Calculated properties

SCAN gives hexagonal Ga2Au3Sr [P6/mmm, No. 191] a formation energy of -0.59 eV per atom.